Computed values

HSEsol run on CaMg3Te4 (space group Pmn21) finished: calculated band gap = 3.19 eV
DFT-PBE run on CsCl-type CoFe finished: calculated band gap = 0.00 eV [observed: CoFe (phase not stated): band gap = 0 eV (metallic, no gap)]
DD-r²SCANH run on KO8S2Sc (space group R3) finished: calculated band gap = 9.52 eV
DFT-HSE06 run on CuNa2P (space group P63/mmc) finished: calculated band gap = 0.51 eV
HSEsol run on BrCl3PtRb2 (space group Amm2) finished: calculated band gap = 3.33 eV
DFT-HSE06 run on Ar2F6PTl (space group P-3m1) finished: calculated band gap = 7.62 eV
r²SCAN+rVV10 run on Cs3O2Rb (space group P-3m1) finished: calculated band gap = 1.16 eV
DFT-r2SCAN run on cadmium thiogallate (space group P-42c) finished: calculated band gap = 2.34 eV [observed: CdGa2S4 (I-4): band gap = 3.44 eV (single crystal, photoelectric measurements)]
rev-vdW-DF2 run on thallous hydroxide (space group R3m) finished: calculated band gap = 1.64 eV
DFT-HSE06 run on hexagonal cesium manganese trifluoride finished: calculated band gap = 5.74 eV
r²SCANh run on tantalum borate (space group I41/a) finished: calculated band gap = 4.49 eV
DD-r²SCANH run on low kalsilite (AlKO4Si) finished: calculated band gap = 8.91 eV
DFT-HSE06 run on Ge2N3Na (space group Cmc21) finished: calculated band gap = 4.04 eV
DFT-r2SCAN run on GdOsRu (space group Imma) finished: calculated band gap = 0.00 eV
DFT-HSE06 run on CdMg2Sb2 (space group P3m1) finished: calculated band gap = 0.18 eV
DFT-HSE06 run on BaClH3Sr (space group P3m1) finished: calculated band gap = 2.93 eV